Computed values

compound, case, method, remark, QCC C_Q for In-115 [MHz], ηQ
amorphous InGaZnO4 (cooled at 3 K/ps), "In atom (with a share of the trapped electrons; neighbours O at 2.12, 2.23, 2.25 and 2.41 Å; nearest metal Zn at 2.58 Å; 1.67 Å from the defect) at an O vacancy (charge 0; the missing O was bonded to 1 In, 1 Ga and 1 Zn; nearest metals In at 1.7 Å, Zn at 2.0 Å, Ga at 2.1 Å, Zn at 2.8 Å and Ga at 3.1 Å)", r²SCAN, "such values missed their lab check, which had only other elements; a learned potential made the glass; it may ionize in a larger cell; the sign means little, as η is near 1", -335, 0.96